{"compound": "NiRu₇Si₆V₂", "space_group": "Fmm2, orthorhombic", "method": "PBEsol", "density of electronic states g(E) within roughly 0.4 eV on either side of the Fermi level [states/eV per atom]": 0.568}
{"compound": "Au₃CoIn₂", "space_group": "Cm, monoclinic", "method": "r2SCAN", "density of electronic states g(E) within roughly 0.4 eV on either side of the Fermi level [states/eV per atom]": 0.392, "electron spin polarization in an energy window around EF [%]": -17.72, "largest local spin magnetic moment μ_spin [μB]": 1.736}